Relaxed structures from a DFT study of an Al vacancy near the interface of Si3N4 on the polar faces of Al0.25Ga0.75N

They can include metastable forms and reference structures, such as a clean host or a free molecule. Learned potentials proposed many of the starting structures, and made any amorphous part.

A periodic cell (Al39Ga110H42N292Si100, charge -2, net moment 1 μB), relaxed in HSE06:
583
Lattice="11.0371 11.4701 0 -11.9201 11.4701 0 -0.3003 -0.2072 23.7841" pbc="T T T"
H -4.192 10.315 0.017
H 7.291 10.355 0.005
N 0.037 6.633 0.524
N -1.726 12.676 0.468
N 9.759 12.674 0.468
N -0.401 18.106 0.529
N -2.306 4.413 0.673
N -2.747 15.883 0.674
N 0.749 3.524 0.832
N 2.123 8.905 0.826
N -0.922 9.685 0.811
N -7.174 11.077 0.77
N 4.303 11.081 0.763
N -4.929 13.452 0.795
N 6.548 13.455 0.782
N -8.088 14.185 0.829
N 3.39 14.191 0.825
N 0.309 14.998 0.829
N -5.828 16.497 0.756
N 5.648 16.501 0.761
N 1.682 20.375 0.846
N -1.355 21.156 0.823
N 3.1 5.804 0.915
N -3.172 7.376 0.918
N -6.233 8.045 0.915
N 5.238 8.05 0.903
N 1.193 11.895 0.917
N -3.612 18.845 0.908
N -4.01 10.423 1.002
N 7.473 10.434 0.992
N -10.284 11.89 0.953
N 2.66 17.282 0.952
Ga -3.178 13.972 1.246
Ga 8.295 13.973 1.246
Ga -1.333 7.865 1.338
Al -2.227 10.972 1.319
Al 9.252 10.976 1.317
Ga -1.78 19.333 1.333
Al 0.405 1.683 1.356
Ga 2.579 4.104 1.45
Ga -0.527 4.878 1.394
Ga -3.644 5.578 1.443
Al 4.756 6.271 1.43
Ga 1.793 7.055 1.362
Al 0.837 10.199 1.405
Ga -5.38 11.748 1.425
Ga 6.09 11.752 1.43
Ga -8.558 12.367 1.437
Ga 2.915 12.365 1.438
Al -0.033 13.15 1.351
Ga -6.233 14.664 1.396
Ga 5.245 14.661 1.4
Ga -0.968 16.344 1.393
Ga -4.088 17.05 1.44
Ga 1.348 18.524 1.374
Al 0.397 21.665 1.425
Ga -4.488 8.633 1.548
Ga 6.987 8.643 1.517
Ga -7.577 9.331 1.498
Ga 3.889 9.343 1.509
Ga 2.14 15.569 1.457
Al 4.322 17.741 1.454
N -2.686 2.521 3.244
N -2.258 10.947 3.228
N 9.233 10.944 3.229
N 0.359 1.76 3.269
N -0.517 4.85 3.301
N 4.817 6.324 3.344
N 1.732 7.1 3.331
N -1.375 7.846 3.29
N 0.852 10.091 3.293
N -0.09 13.235 3.259
N -3.133 13.995 3.251
N -0.961 16.325 3.304
N -1.818 19.318 3.289
N 0.421 21.552 3.329
N 2.573 4.056 3.393
N -3.654 5.553 3.364
N -6.654 6.334 3.372
N 6.951 8.623 3.421
N -7.581 9.326 3.421
N 3.887 9.327 3.422
N -5.396 11.68 3.369
N 6.085 11.68 3.356
N -8.427 12.429 3.381
N 3.045 12.43 3.364
N -6.261 14.794 3.352
N 5.219 14.796 3.351
N 2.129 15.535 3.397
N -4.099 17.026 3.362
N 1.29 18.59 3.367
N -4.53 8.618 3.453
Ga -1.383 1.249 3.939
Al 3.031 5.837 3.912
Ga -0.92 9.656 3.936
Ga -10.235 11.923 3.918
Ga 1.248 11.916 3.914
Ga -1.821 12.717 3.939
Ga -4.924 13.489 3.929
Ga 6.551 13.48 3.935
Al 2.598 17.303 3.922
Ga -1.376 21.125 3.931
Ga 0.799 3.53 3.962
Ga -2.275 4.291 3.95
Ga -0.023 6.617 3.998
Ga -3.141 7.347 3.982
Al -6.261 8.082 4.017
Al 5.2 8.093 3.95
Al 2.12 8.855 4.033
Ga -4.022 10.44 3.972
Ga 7.444 10.447 3.957
Ga -7.134 11.148 4.036
Ga -8.021 14.233 3.987
Ga 3.457 14.219 3.992
Ga 0.361 14.992 3.962
Ga -2.722 15.766 3.951
Al -5.84 16.534 3.967
Al 5.646 16.527 3.976
Ga -0.477 18.083 3.991
Ga -3.597 18.825 3.971
Al 1.697 20.329 3.998
Ga 4.335 11.141 4.114
N 2.985 5.831 5.834
N 5.41 7.923 5.802
N 1.932 8.775 5.826
N 2.554 17.335 5.845
N -1.371 1.235 5.892
N 0.772 3.54 5.917
N -2.227 4.306 5.897
N -5.371 5.055 5.858
N -0.069 6.521 5.936
N -3.147 7.366 5.915
N -6.288 8.136 5.894
N -9.314 8.861 5.899
N -0.991 9.673 5.873
N -4.073 10.464 5.92
N 7.441 10.475 5.906
N -10.224 11.934 5.891
N 1.24 11.949 5.873
N -1.832 12.712 5.891
N -4.935 13.43 5.899
N 6.589 13.474 5.895
N -8.029 14.222 5.929
N 3.437 14.271 5.922
N 0.324 15.027 5.915
N -2.676 15.782 5.9
N -5.814 16.5 5.853
N -0.47 18.036 5.94
N -3.569 18.837 5.907
N -1.379 21.128 5.882
N -7.115 11.135 5.986
N 4.432 11.335 5.962
Ga -2.704 2.515 6.515
Ga 2.559 4.055 6.524
Al -0.505 4.796 6.525
Ga -3.603 5.563 6.495
Ga -6.704 6.324 6.512
Ga 4.735 6.274 6.53
Al 1.695 7.111 6.466
Ga -1.35 7.885 6.519
Ga -4.499 8.649 6.503
Ga 7.022 8.69 6.518
Al -7.583 9.369 6.524
Ga 0.855 10.132 6.504
Ga -10.646 10.153 6.549
Ga -2.278 10.927 6.539
Ga 9.215 10.931 6.542
Al -5.377 11.687 6.532
Al 6.105 11.72 6.509
Ga 3.027 12.428 6.527
Ga -0.051 13.207 6.549
Ga -3.16 13.978 6.511
Ga -6.254 14.724 6.534
Ga 5.222 14.725 6.519
Ga 2.121 15.538 6.516
Al -0.942 16.278 6.521
Ga -4.056 17.041 6.498
Al 1.281 18.574 6.491
Ga -1.799 19.35 6.534
Ga 0.388 1.741 6.558
Ga -8.469 12.44 6.565
N -0.49 4.785 8.424
N -3.648 5.559 8.433
N 1.711 7.065 8.363
N -4.533 8.631 8.449
N 6.965 8.635 8.44
N -7.556 9.334 8.415
N -5.388 11.691 8.437
N 6.134 11.71 8.418
N -0.934 16.271 8.418
N -4.097 17.032 8.435
N 1.283 18.576 8.382
N 0.42 1.703 8.53
N -2.709 2.512 8.459
N 2.611 4.01 8.486
N -6.652 6.323 8.473
N 4.823 6.295 8.466
N -1.371 7.916 8.47
N -10.631 10.196 8.522
N 0.82 10.218 8.489
N -2.279 10.926 8.495
N 9.216 10.92 8.497
N -8.497 12.475 8.527
N 2.961 12.507 8.497
N -0.031 13.183 8.525
N -3.168 13.981 8.455
N -6.29 14.752 8.492
N 5.192 14.763 8.485
N 2.162 15.499 8.479
N -1.811 19.386 8.476
N 3.933 9.321 8.928
Ga -2.278 4.315 9.033
Al -5.37 5.037 9.044
Ga -0.041 6.602 9.026
Ga -3.157 7.366 9.011
Al -6.253 8.094 9.027
Al 5.26 8.056 9.02
Ga 2.096 8.852 9.009
Ga 4.321 11.188 8.952
Ga -2.725 15.788 9.029
Ga -0.48 18.078 9.027
Ga -3.603 18.837 9.028
Ga -1.39 1.241 9.11
Ga 0.843 3.521 9.134
Ga 3.015 5.827 9.101
Ga -9.325 8.863 9.11
Ga -4.053 10.413 9.083
Ga 7.422 10.42 9.09
Ga -7.168 11.139 9.066
Ga -1.831 12.713 9.104
Ga -4.939 13.471 9.094
Ga 6.546 13.479 9.088
Al -8.025 14.234 9.106
Al 3.451 14.239 9.087
Ga 0.401 14.992 9.124
Al -5.816 16.5 9.06
Ga 2.58 17.294 9.089
Ga -0.917 9.705 9.178
Al -10.203 11.929 9.168
Al 1.281 11.929 9.152
Ga -1.362 21.17 9.192
N -5.346 5.013 10.94
N -3.132 7.387 10.924
N 5.28 8.027 10.922
N -6.266 8.091 10.917
Al 3.908 9.323 10.936
N 4.287 11.174 10.943
N -3.57 18.856 10.936
N -2.279 4.319 10.959
N 2.97 5.851 11.05
N -0.017 6.641 10.954
N 2.107 8.806 11.035
N -4.05 10.414 11.049
N -7.213 11.05 11.007
N -1.85 12.771 11.05
N -8.018 14.237 11.006
N 3.459 14.268 10.994
N -2.725 15.786 10.955
N -5.791 16.464 10.951
N 2.524 17.327 11.038
N -0.457 18.116 10.952
N -1.407 1.299 11.056
N 0.823 3.5 11.133
N -9.301 8.813 11.079
N 7.43 10.411 11.054
N -10.232 11.926 11.091
N 1.255 11.934 11.091
N -4.881 13.449 11.066
N 6.608 13.467 11.062
N 0.378 14.976 11.124
N -0.922 9.764 11.208
N -1.362 21.228 11.214
Ga -0.506 4.874 11.528
Ga -0.952 16.338 11.523
Al 0.354 1.714 11.647
Al -2.691 2.585 11.578
Ga -3.613 5.625 11.578
Ga -6.693 6.275 11.553
Ga 4.786 6.287 11.597
Ga -1.37 7.909 11.6
Ga -4.491 8.597 11.562
Ga 6.976 8.596 11.599
Al -7.551 9.268 11.599
Ga -5.453 11.638 11.594
Ga 6.018 11.647 11.584
Al -0.08 13.181 11.638
Al -3.131 14.05 11.576
Ga -6.25 14.701 11.629
Ga 5.23 14.707 11.616
Ga -4.064 17.094 11.585
Ga -1.823 19.372 11.609
Al 1.678 7.099 11.684
Ga -2.339 11.026 11.739
Ga -8.445 12.442 11.705
Ga 3.051 12.459 11.689
Al 1.227 18.548 11.675
Ga 2.606 4.072 11.785
Ga 9.124 11.031 11.753
Ga 2.164 15.538 11.773
Ga -10.539 10.123 11.863
Ga 0.968 10.115 11.868
H 0.243 1.507 13.227
H -0.208 12.998 13.22
H -8.212 12.583 13.29
H 3.33 12.643 13.289
N -2.536 2.944 13.388
N -5.822 11.486 13.429
N 5.656 11.486 13.418
N -2.977 14.412 13.385
N -0.687 5.198 13.458
N -3.404 5.767 13.497
N -6.471 6.104 13.454
N 5.058 6.058 13.477
N -1.492 7.812 13.496
N -4.503 8.277 13.453
N 6.972 8.27 13.483
N -1.118 16.667 13.454
N -3.832 17.235 13.498
N 0.946 18.629 13.55
N -1.932 19.283 13.503
N 1.388 7.147 13.562
N 4.047 8.563 13.633
N -7.425 8.688 13.555
N 2.953 4.267 13.667
H 4.246 9.565 13.713
N -6.35 14.586 13.744
N 5.129 14.614 13.726
N 2.506 15.753 13.657
N -9.908 9.834 13.818
N 1.586 9.819 13.827
N -2.898 11.472 13.809
N 8.572 11.474 13.812
H -0.021 4.536 13.878
Si -2.328 4.564 13.928
H -7.217 9.621 13.944
H 6.099 14.861 13.946
Si -2.763 16.032 13.928
H -0.451 16.004 13.872
Si -3.085 7.408 14.004
Si -5.993 7.612 14.039
H -5.38 14.844 13.952
Si -3.532 18.878 14.015
Si -0.213 6.843 14.114
Si 5.464 7.599 14.067
Si -0.661 18.309 14.115
Si -7.364 16.104 14.226
Si 4.109 16.119 14.209
H 0.446 2.65 14.304
Si 2.419 8.332 14.313
H 0.012 14.119 14.303
Si 1.937 19.819 14.313
H -2.157 10.978 14.354
H 9.309 10.981 14.361
Si 5.143 12.81 14.43
Si -4.519 11.189 14.49
Si 6.943 11.188 14.487
Si -6.307 12.816 14.457
Si -3.075 13.19 14.566
Si 8.386 13.192 14.568
N 0.552 3.384 15.013
N 0.117 14.857 15.01
Si 2.172 3.901 15.129
Si -10.583 10.604 15.114
Si 0.909 10.591 15.112
N 6.806 12.857 15.148
Si 1.735 15.376 15.121
N -4.654 12.853 15.155
N -10.396 12.275 15.385
N 1.086 12.27 15.377
N -0.8 10.646 15.534
N -1.248 22.122 15.536
N -2.279 4.317 15.597
N -2.71 15.783 15.596
N -3.019 7.852 15.715
N -8.556 14.209 15.717
N 2.924 14.213 15.707
N -3.454 19.324 15.723
N -1.386 1.837 15.769
N 5.7 7.62 15.79
N -5.795 7.656 15.752
N -4.892 10.178 15.791
N 6.583 10.174 15.791
N -7.26 11.941 15.773
N 4.214 11.946 15.771
N -1.815 13.305 15.766
N -0.394 6.785 15.87
N 4.257 16.306 15.944
N -0.829 18.258 15.87
Si -0.867 3.458 16.023
N 2.784 8.018 16.049
N -8.674 8.05 16.006
Si -1.299 14.925 16.023
N -7.224 16.297 15.96
Si -0.102 0.81 16.136
Si -0.533 12.273 16.129
Si -8.898 12.649 16.148
Si 2.583 12.649 16.139
H -2.433 5.111 16.202
H -2.871 16.576 16.201
N 1.94 5.242 16.264
Si -4.447 8.588 16.289
Si 7.028 8.581 16.292
N 1.502 16.724 16.253
Si -1.676 7.582 16.748
Si -7.11 7.932 16.745
Si 4.369 7.926 16.752
N -10.197 10.024 16.753
N 1.287 10.03 16.762
Si -6.211 10.867 16.777
Si 5.26 10.861 16.768
Si 4.089 14.813 16.837
Si -2.115 19.052 16.751
H -5.515 13.524 16.927
H 5.957 13.515 16.91
Si -7.396 14.813 16.851
Si 0.487 5.752 17.005
Si 0.047 17.219 17.005
Si 3.435 5.396 17.063
Si 2.997 16.865 17.052
Si -0.363 10.199 17.152
Si -0.81 21.672 17.154
Si 2.503 9.147 17.446
Si -8.972 9.163 17.446
N -7.239 9.577 17.379
N 4.238 9.574 17.38
N -0.419 4.213 17.467
N -0.853 15.683 17.467
N -6.239 13.826 17.584
N 5.246 13.832 17.575
H -4.671 6.053 17.696
H -5.11 17.522 17.697
N -1.181 8.915 17.79
N -9.33 12.823 17.795
N 2.147 12.832 17.785
N -1.618 20.385 17.793
N -0.148 0.317 17.863
N -2.081 6.434 17.946
N -0.591 11.785 17.859
N -2.517 17.901 17.946
N 3.607 18.175 17.949
N 4.055 6.696 17.966
N -4.402 8.77 18.006
N 7.087 8.771 18.01
N -5.08 11.592 18.034
N 6.4 11.593 18.029
N 3.49 4.005 18.07
N 3.054 15.479 18.058
H -9.895 12.09 18.194
H 1.596 12.092 18.19
N 0.6 6.744 18.443
N 0.161 18.216 18.44
H -3.176 13.615 18.52
H 8.305 13.611 18.513
Si -3.551 5.995 18.65
Si -4.114 10.362 18.73
Si 7.363 10.363 18.727
Si -3.99 17.466 18.65
Si -9.251 14.2 18.8
Si 2.23 14.204 18.792
Si -1.421 3.892 18.904
Si -1.86 15.363 18.903
N -1.833 2.21 18.98
Si -6.019 12.751 19.011
Si 5.462 12.752 19.002
N -2.272 13.682 18.977
N -3.127 4.432 19.198
Si -0.913 6.514 19.229
N -9.372 8.847 19.185
N 2.105 8.842 19.191
N -3.566 15.901 19.199
Si -1.352 17.985 19.229
Si -1.118 0.687 19.279
Si -1.556 12.157 19.273
N -2.506 10.674 19.354
N 8.974 10.675 19.354
Si -1.372 9.299 19.487
Si -1.816 20.77 19.489
Si -4.981 8.127 19.568
Si 6.5 8.129 19.567
Si 4.271 6.28 19.675
Si 3.829 17.75 19.668
N 1.297 3.031 19.826
Si 1.6 7.264 19.789
N -6.944 11.407 19.811
N 4.536 11.412 19.807
N 0.855 14.504 19.82
Si 1.16 18.736 19.786
N -0.551 4.978 19.931
N -0.99 16.45 19.931
N -8.108 13.764 19.983
N 3.366 13.77 19.98
N -6.497 16.375 20.032
N 4.978 16.38 20.023
N 2.559 5.859 20.132
N -3.985 6.863 20.099
N -6.588 7.928 20.118
N 4.895 7.928 20.126
N 2.12 17.334 20.125
N -4.424 18.333 20.101
N -1.586 7.777 20.169
N -4.843 9.755 20.169
N 6.636 9.758 20.168
N -5.524 13.955 20.224
N 5.95 13.959 20.219
N -2.024 19.246 20.17
Si -4.377 4.056 20.293
Si -4.817 15.527 20.293
N -0.029 9.892 20.439
Si -9.763 10.064 20.424
Si 1.717 10.064 20.422
N -9.785 11.79 20.362
N 1.695 11.791 20.356
N -0.47 21.362 20.44
Si 1.122 4.66 20.468
Si 0.682 16.129 20.466
Si 4.782 9.747 20.65
Si -7.027 14.837 20.612
Si 4.449 14.841 20.609
Si -6.697 9.743 20.651
Si -8.152 12.203 20.656
Si 3.328 12.206 20.651
Si 1.125 1.601 20.907
Si 0.686 13.073 20.903
N -0.492 0.936 20.999
H -0.386 10.705 20.953
N -0.933 12.408 20.996
H -0.827 22.176 20.953
Si -2.79 7.374 21.318
H 0.147 8.222 21.348
Si -3.23 18.846 21.317
H -0.293 19.693 21.346
N 0.69 7.361 21.397
N 0.254 18.834 21.398
N -8.34 9.89 21.518
N 3.14 9.895 21.515
Si -4.218 10.093 21.767
Si 7.259 10.093 21.765
N -4.135 4.324 22.03
N -3.547 11.746 22.018
N 7.931 11.748 22.019
N -4.572 15.793 22.031
N 0.766 4.827 22.179
N -1.94 6.029 22.206
N -3.284 8.742 22.171
N 8.199 8.745 22.169
N 5.529 10.154 22.249
N 0.329 16.301 22.178
N -2.377 17.5 22.209
N -5.95 10.151 22.252
H -4.35 12.291 22.349
N -7.856 12.41 22.332
N 3.626 12.415 22.326
N -7.412 15.111 22.267
N 4.064 15.118 22.263
Si -1.67 1.255 22.381
N 1.665 2.299 22.394
N -1.374 3.034 22.379
H -6.015 6.138 22.388
H 5.463 6.136 22.388
H 7.128 12.291 22.353
Si -2.109 12.726 22.379
N 1.226 13.775 22.386
N -1.813 14.506 22.378
Si -0.173 6.239 22.494
Si -0.611 17.71 22.493
Si -2.525 4.405 22.687
Si -2.963 15.875 22.687
Si -7.428 10.829 22.806
Si 4.05 10.833 22.805
Si -6.157 16.218 22.789
Si 5.319 16.219 22.793
Si 0.364 3.35 22.895
Si -8.501 13.883 22.895
Si 2.979 13.885 22.893
Si -0.073 14.821 22.893
H 1.904 8.689 23.592
H -1.282 9.455 23.574
H 1.451 20.157 23.61
H -1.702 20.931 23.586
H -3.525 7.332 23.693
H -6.503 7.889 23.68
H 4.955 7.904 23.668
H -3.959 18.793 23.683
